compound & space group & method & remark & result \\
\hline
In3GaSbPAs2 & Cm & HSE & doubtful: it includes the strain energy of another functional's geometry & energy of mixing from In3GaP2As2 and In3GaSb2As2 in the Cm structure 31.13 meV/atom \\
Mg2Y & I4/mmm & optB88-vdW & without LO-TO splitting & top optical phonon 203 cm-1 \\